- the intermediate in the aqueous cleavage of the Al-N bond of [Al(OH)3-NH2]⁻ (a cluster model of AlN in an alkali) by HF, 3 further explicit waters, etchant at 1 mol/L, a path on which the metal first binds the new group; at this point: with the bond whole and a new group other than water on the metal: B3LYP-D4/C-PCM internuclear distance of the scissile Al–N bond to the leaving group 2.081 angstrom, internuclear separation R(Al–F) of the new bond 1.806 angstrom, entering group–reaction centre–leaving group bond angle 179 deg
- an intermediate of the gas-phase ligand exchange Cu(iPr-amd) + AlCl3 → CuCl + Al(iPr-amd)Cl2, singlet, with both the old and the new bonds; iPr-amd: N,N'-diisopropylacetamidinate: ωB97X-D3(BJ) aluminum–nitrogen distance for the bond that the reaction forms 1.88 angstrom, bond order (Mayer) of the Al–N bond formed on going from reactants to products 0.84
- reactant complex of the gas-phase ligand exchange Nb((CH3)3CN)(N(CH3)2)3 + AlCl3 → Nb((CH3)3CN)(N(CH3)2)2Cl + Al(N(CH3)2)Cl2, singlet state: ωB97X-D3(BJ) aluminum–nitrogen distance for the bond that the reaction forms 1.90 angstrom, bond order (Mayer) of the Al–N bond formed on going from reactants to products 0.70
- gaseous Al(NHMe)3: PBE0-D3(BJ) d_Al-N (central atom-ligand bond) 1.773 angstrom, intrinsic atomic orbital (IAO) charge of the central Al atom 1.25 e, q_Bader(Al), central atom 2.44 e